Compound & Space group & System & Theory & Work function Φ [eV] \\
\hline
AgFrF$_5$(100) slab & C2/m & thickness t = 13.3 Å & r2SCAN & 8.7 \\